NiAs-type ScTe in #194 by DFT-r2SCAN => basal-plane resistivity scaling figure of merit (ρ_0λ) 28.99 10⁻¹⁶ Ω m², ρ_0λ along c 12.71 10⁻¹⁶ Ω m²
NiAs-type CuSn in #194 by DFT-r2SCAN => basal-plane resistivity scaling figure of merit (ρ_0λ) 8.667 10⁻¹⁶ Ω m², ρ_0λ along c 10.55 10⁻¹⁶ Ω m²
β-AlCo by DFT-PBEsol => basal-plane resistivity scaling figure of merit (ρ_0λ) 17.15 10⁻¹⁶ Ω m², ρ_0λ along c 17.06 10⁻¹⁶ Ω m²
V2C in P-3m1, on the lattice of Nb2C by DFT-PBEsol => basal-plane resistivity scaling figure of merit (ρ_0λ) 20.14 10⁻¹⁶ Ω m², ρ_0λ along c 22.75 10⁻¹⁶ Ω m²
gamma AlTi by DFT-r2SCAN => basal-plane resistivity scaling figure of merit (ρ_0λ) 8.552 10⁻¹⁶ Ω m², ρ_0λ along c 10.91 10⁻¹⁶ Ω m²
TaNbC2 in P-3m1 by DFT-PBE => basal-plane resistivity scaling figure of merit (ρ_0λ) 13.50 10⁻¹⁶ Ω m², ρ_0λ along c 8.633 10⁻¹⁶ Ω m²
AlMoTaTi in #99 by DFT-PBEsol => basal-plane resistivity scaling figure of merit (ρ_0λ) 22.34 10⁻¹⁶ Ω m², ν_H 0.298, polycrystalline longitudinal elastic wave velocity v_l 5.490 km s⁻¹, polycrystalline shear wave velocity 2.944 km s⁻¹, elastic-constant Debye temperature T_D 388.0 K
Cu, (001) biaxial strain, ε_∥ = -2.4%, ε_⊥ = 0 by DFT-r2SCAN => basal-plane resistivity scaling figure of merit (ρ_0λ) 6.373 10⁻¹⁶ Ω m², ρ_0λ along c 6.304 10⁻¹⁶ Ω m², energy difference ΔE with respect to the unstrained lattice 15.13 meV atom⁻¹, mean in-plane stress σ_∥ (positive = tensile) -9.382 GPa
rock-salt NbC in Fm-3m, +1.6% biaxial strain in the (111) plane, other dimensions held by DFT-r2SCAN => basal-plane resistivity scaling figure of merit (ρ_0λ) 7.388 10⁻¹⁶ Ω m², ρ_0λ along c 7.159 10⁻¹⁶ Ω m², energy difference ΔE with respect to the unstrained lattice 12.84 meV atom⁻¹, mean in-plane stress σ_∥ (positive = tensile) 11.03 GPa
gamma-MoC in P-6m2 by DFT-PBEsol => basal-plane resistivity scaling figure of merit (ρ_0λ) 15.17 10⁻¹⁶ Ω m², ρ_0λ along c 18.43 10⁻¹⁶ Ω m²
fluorite-type LaH2 in Fm-3m, -1.5% biaxial strain in the (001) plane by DFT-r2SCAN => basal-plane resistivity scaling figure of merit (ρ_0λ) 16.80 10⁻¹⁶ Ω m², ρ_0λ along c 17.86 10⁻¹⁶ Ω m², energy difference ΔE with respect to the unstrained lattice 2.024 meV atom⁻¹, mean in-plane stress σ_∥ (positive = tensile) -1.421 GPa
VZrC in #160, in the unit cell of ZrTiC by DFT-PBEsol => basal-plane resistivity scaling figure of merit (ρ_0λ) 11.40 10⁻¹⁶ Ω m², ρ_0λ along c 9.481 10⁻¹⁶ Ω m²